First-principles data

Formula & System & Method & Remark & Isotropic ⁷³Ge hyperfine coupling a [MHz] & Axial ⁷³Ge hyperfine coupling b (A∥ = a + 2b) [MHz] \\
\hline
zinc blende Si$_{0.5}$Ge$_{0.5}$ & Va$_{Ge}$ center, an ordered alloy, charge -3, spin 1/2, about C2v symmetry, nucleus: Ge with 4 Si at 2.40 to 2.47 Å, 2.47 Å from the atom with the most spin, mean of 4 alike & DD-PBE0 on HSE06 geometries & a lower, rearranged state exists; the state is in doubt; the isotropic part lacks core polarization & -3.20 & -0.36 \\
Ge-I & (F$_{i}$–Va$_{Ge}$) defect complex, at the measured lattice, charge -2, spin 1/2, about C1 symmetry, nucleus: Ge with 3 Ge at 2.47 to 2.54 Å and 1 F at 2.75 Å, 3.24 Å from the atom with the most spin & HSE06 & probably depends on the cell's size; sensitive to the k-mesh; the isotropic part lacks core polarization & -187 & -5.20 \\